Computed values

* Zr₅Sn₃O (space group P6₃/mcm): r²SCAN ε″ (interband, 3 eV) 14, ε″ (interband, 5 eV) 9.8
* TmTe3 (space group Cmcm): r²SCAN+rVV10 ε″ (interband, 0.5 eV) 24, ε″ (interband, 0.75 eV) 32, ε″ (interband, 1 eV) 16, ε″ (interband, 1.25 eV) 7.3, ε″ (interband, 1.5 eV) 4.4, ε″ (interband, 2 eV) 2.2
* ordered Sr₀.₇₅Ca₀.₂₅Au (space group Im-3m): r²SCAN ε″ (interband, 3 eV) 8.4, ε″ (interband, 5 eV) 5.2
* Sc3Au2Zn (space group P4/mmm): r²SCAN ε″ (interband, 0.5 eV) 74, ε″ (interband, 0.75 eV) 35, ε″ (interband, 1 eV) 15, ε″ (interband, 1.25 eV) 13, ε″ (interband, 1.5 eV) 11, ε″ (interband, 2 eV) 8.7
* LiLa₂Ir₄Ge₃ (space group P-4m2): r²SCAN ε″ (interband, 3 eV) 15, ε″ (interband, 5 eV) 8.6
* Hf₂MoZn (space group P4/mmm): r²SCAN ε″ (interband, 0.5 eV) 72, ε″ (interband, 0.75 eV) 39, ε″ (interband, 1 eV) 23, ε″ (interband, 1.25 eV) 21, ε″ (interband, 1.5 eV) 19, ε″ (interband, 2 eV) 17
* La₁₂Rh₆In (space group Im-3): r²SCAN ε″ (interband, 3 eV) 13, ε″ (interband, 5 eV) 6.8
* LaY₃Pt₈ (space group P3m1): r²SCAN ε″ (interband, 0.5 eV) 74, ε″ (interband, 0.75 eV) 59, ε″ (interband, 1 eV) 37, ε″ (interband, 1.25 eV) 35, ε″ (interband, 1.5 eV) 28, ε″ (interband, 2 eV) 22
* LaYAgAu (space group F-43m): r²SCAN ε″ (interband, 0.5 eV) 51, ε″ (interband, 0.75 eV) 43, ε″ (interband, 1 eV) 31, ε″ (interband, 1.25 eV) 16, ε″ (interband, 1.5 eV) 11, ε″ (interband, 2 eV) 7.8
* Sc₂CuZn₂ (space group C2/m): r²SCAN ε″ (interband, 3 eV) 9.0, ε″ (interband, 5 eV) 8.1
* WCr₂Ga (space group P4/mmm): r²SCAN ε″ (interband, 0.5 eV) 17, ε″ (interband, 0.75 eV) 20, ε″ (interband, 1 eV) 21, ε″ (interband, 1.25 eV) 20, ε″ (interband, 1.5 eV) 22, ε″ (interband, 2 eV) 25
* Y₂Ru₃Al (space group R-3m): r²SCAN ε″ (interband, 3 eV) 14, ε″ (interband, 5 eV) 6.7
* Nb3CoAl3Ge2 (space group P-62m): r²SCAN ε″ (interband, 3 eV) 15, ε″ (interband, 5 eV) 14
* YMnRuC₂ (space group I-4m2): r²SCAN ε″ (interband, 0.5 eV) 17, ε″ (interband, 0.75 eV) 18, ε″ (interband, 1 eV) 22, ε″ (interband, 1.25 eV) 30, ε″ (interband, 1.5 eV) 25, ε″ (interband, 2 eV) 19
* Y₅BiSb₄ (space group R-3m): r²SCAN+rVV10 ε″ (interband, 0.5 eV) 3.3, ε″ (interband, 0.75 eV) 0.91, ε″ (interband, 1 eV) 8.6, ε″ (interband, 1.25 eV) 14, ε″ (interband, 1.5 eV) 14, ε″ (interband, 2 eV) 12
* In₁₄SnBi (space group P4/mmm): r²SCAN ε″ (interband, 3 eV) 5.7, ε″ (interband, 5 eV) 1.2
* Ca₃In₂Ge₄ (space group C2/m): r²SCAN ε″ (interband, 3 eV) 22, ε″ (interband, 5 eV) 6.6
* LaIr₂In₅ (space group Immm): r²SCAN ε″ (interband, 0.5 eV) 40, ε″ (interband, 0.75 eV) 41, ε″ (interband, 1 eV) 36, ε″ (interband, 1.25 eV) 30, ε″ (interband, 1.5 eV) 22, ε″ (interband, 2 eV) 18
* Ba₂NiPt (space group R3m): r²SCAN+rVV10 ε″ (interband, 3 eV) 6.5, ε″ (interband, 5 eV) 4.3
* Yb₂Pd₃AuSi₄ (space group P-4m2): r²SCAN ε″ (interband, 0.5 eV) 77, ε″ (interband, 0.75 eV) 55, ε″ (interband, 1 eV) 31, ε″ (interband, 1.25 eV) 23, ε″ (interband, 1.5 eV) 18, ε″ (interband, 2 eV) 11
* Zr₂Ni₂Pd₂InAl (space group P-4m2): r²SCAN ε″ (interband, 0.5 eV) 60, ε″ (interband, 0.75 eV) 48, ε″ (interband, 1 eV) 29, ε″ (interband, 1.25 eV) 15, ε″ (interband, 1.5 eV) 10, ε″ (interband, 2 eV) 14
* MgZrPd (space group P-62m): r²SCAN ε″ (interband, 3 eV) 11, ε″ (interband, 5 eV) 7.3
* TbCd₃ (space group Cmcm): r²SCAN ε″ (interband, 3 eV) 12, ε″ (interband, 5 eV) 6.1
* SrIrIn (space group C2/m): r²SCAN ε″ (interband, 3 eV) 12, ε″ (interband, 5 eV) 5.1
* Ca₃Mg₅ (space group Cmmm): r²SCAN ε″ (interband, 0.5 eV) 87, ε″ (interband, 0.75 eV) 27, ε″ (interband, 1 eV) 19, ε″ (interband, 1.25 eV) 11, ε″ (interband, 1.5 eV) 11, ε″ (interband, 2 eV) 9.1
* Mg₂Zn₃Al (space group R-3m): r²SCAN ε″ (interband, 3 eV) 9.5, ε″ (interband, 5 eV) 1.9
* delta-molybdenum mononitride (space group P6₃mc): r²SCAN ε″ (interband, 3 eV) 17, ε″ (interband, 5 eV) 10
* NiRh₂S₂ (space group Ibam): r²SCAN ε″ (interband, 0.5 eV) 63, ε″ (interband, 0.75 eV) 50, ε″ (interband, 1 eV) 42, ε″ (interband, 1.25 eV) 35, ε″ (interband, 1.5 eV) 42, ε″ (interband, 2 eV) 33
* PdPt₂Au (space group R-3m): r²SCAN ε″ (interband, 3 eV) 10, ε″ (interband, 5 eV) 4.8
* Ca₂YPd₂ (space group P4/mbm): r²SCAN ε″ (interband, 3 eV) 9.1, ε″ (interband, 5 eV) 4.2
* Sc2Zr2Zn (space group I4/mmm): r²SCAN ε″ (interband, 3 eV) 14, ε″ (interband, 5 eV) 6.5
* Sr₃Ru₂Ge₇ (space group Cmmm): r²SCAN ε″ (interband, 0.5 eV) 62, ε″ (interband, 0.75 eV) 48, ε″ (interband, 1 eV) 35, ε″ (interband, 1.25 eV) 28, ε″ (interband, 1.5 eV) 23, ε″ (interband, 2 eV) 13